RPBE//rev-vdW-DF2 predicts that the decomposition of chemisorbed or physisorbed CH2 to surface-bound CH and H on Al/Ru-terminated RuAl(110) (remark: not checked against measurements) has an energy of reaction with all species adsorbed separately of -0.61 eV.
PBEsol predicts that the band of the bend of OH bonded to two Hf (the 2nd highest in wavenumber of 4 such; one mode per cell) at the reacting site after the step O-HfCl3* + H2O → O-HfCl2(OH)* + HCl (earlier: HfCl4 binds at O-H and loses Cl as HCl) on hydroxylated monoclinic HfO2(-111) with terminal and bridging OH densities of 2.3 and 2.3 nm⁻² respectively (1.3 nm² surface cell) (remark: not checked against measurements; the product may have lower forms) has an IR intensity per cell with the field normal to the surface of 78 km/mol.
r²SCAN+rVV10 gives the reaction Ge-Se + HF → Ge-F + H-Se of one molecule with one Ge-Se bond in GeSe in non-crystalline form (at a typical bond of length 2.37 Å, where the Ge under attack has 2 Se and 2 Ge neighbors and the departing Se has 2 Ge, at 107° to the bond) (remark: barely checked against measurements; a learned potential made the glass; other bonds change too; probably about 0.2 eV too low, to judge by coupled cluster on molecules) a ΔE‡ relative to the molecule's lowest minimum beside the bond of 0.79 eV.
optB88-vdW//rev-vdW-DF2 gives SiH3SiH2* on Si-terminated IrSi(011) (b < a < c) at a preadsorbed Si coverage of 7.6 nm⁻² (supercell area of 1.57 nm²) (remark: the same calculation in rev-vdW-DF2 missed its lab check on clean surfaces; an adsorbate has partly split) an adsorption energy difference from the bare surface (positive if weaker) of 0.95 eV.
LAK on r²SCAN geometries predicts that a Zn atom (bonded to 4 O; 3.57 Å from the defect) at an O vacancy holding two H (charge 0; as two H on metals; the missing O was bonded to 2 Ga and 2 Zn; nearest metals Ga at 2.2 Å, Ga at 2.4 Å, Zn at 2.5 Å, Zn at 2.6 Å and Ga at 3.6 Å) in gallium zinc oxide (amorphous, 2 Ga per 1 Zn) (remark: such values missed their lab check; a learned potential made the glass) has a ⁶⁷Zn quadrupole coupling C_Q (eQV_zz/h) of 30.3 MHz.
rev-vdW-DF2 gives the reaction Al(CH3)3* → Al(CH3)2* + CH3* on Mo(110) precovered with 5.3 I per nm² (1.12 nm² cell) (remark: this method missed its lab check on clean surfaces' barriers; getting through the layer probably has a higher barrier; DFT didn't follow the whole path) an activation barrier relative to the adsorbed reactant of 0.06 eV and an apparent activation energy relative to the gas-phase reactant of -0.40 eV.
rev-vdW-DF2 gives the reaction Sc(Me-amd)Cp2* → Sc(Me-amd)(Cp)* + (Cp)* on Al/Sc-terminated Al3Sc(111) (Me-amd: N,N'-dimethylacetamidinate) (remark: this method missed its lab check; no saddle, as the path falls straight to the products) a barrier along the proposed path, relative to the adsorbed reactant of 0.07 eV and an E_a,app along the proposed path (gas-phase reactant as reference) of -1.18 eV.
DD-PBE0 on r²SCAN geometries predicts that interstitial Sn in a-Si:H with 10 at.% H (charge state q = 0, arithmetic mean over cells) (remark: not checked against measurements; a learned potential made the glass; a saddle is unconfirmed; a lower path may be missing; the glass settles at the lowest site, which raises the barrier) has a barrier for 10 Å migration out of its deepest site of 2.57 eV.
r2SCAN predicts that the recoil ejection of GaCl from the surface of rearranged form of amorphous InGaZnO4 with OH, then modified (OH replaced by Cl: 5.2 per nm²) (kick along the outward normal to the group GaCl as a whole with ligands that it shared with its neighbours, which has 3 Ga-O and 1 Cl-In bonds to the surface and whose Ga lies 3.27 Å below the highest atom, 1.16 nm² cell at 0 K) (remark: a learned potential made the glass) has a mean length of its Ga-O bonds to the surface before the kick of 1.86 Å, a pre-recoil Cl–In bond distance between the kicked species and the surface of 2.65 Å, a d(Ga-Cl) within the group, prior to the kick of 2.20 Å, a pre-recoil total Bader charge of the fragment of 1.25 e, a net Bader charge of the kicked gallium atom prior to recoil of 1.82 e and an avg. Bader charge (bonded In neighbors, pre-kick) of 1.85 e.
rev-vdW-DF2 predicts that a stack of α-In2Se3 (fourfold side up), α-In2Se3 (fourfold side down) and α-In2Se3 (fourfold side down) (bottom to top) in AcBbA BaAcB AbBcA stacking (sites lettered from the bottom, anions in capitals) (remark: not checked against measurements; rough, as the gap is nearly or fully closed; sensitive to the choice of valence shells) has an interlayer binding energy per van der Waals gap of 16.28 meV/Å^2.
RPBE on r²SCAN geometries gives Mo diffusing by the vacancy mechanism in cubic hafnium(IV) carbide (HfC) in No. 225 (substitutional on the Hf site, paired with V_Hf) (remark: the same calculation in r2SCAN missed its lab check; a lower path may be missing) a Q at fixed vacancy concentration of 4.65 eV.
harmonic transition-state theory on rev-vdW-DF2 predicts that SiHCl3* dissociation into SiHCl2* and Cl* on the Si-terminated (112) surface of tetragonal MoSi2 with 19.4 preadsorbed Mo atoms per nm² (supercell area of 1.24 nm²) (remark: this method missed its lab check on clean surfaces' barriers; no saddle was found on the path; further bonds break past the saddle) has a log10 of the reactive uptake coefficient per gas-surface collision at T = 300 °C of 0.0.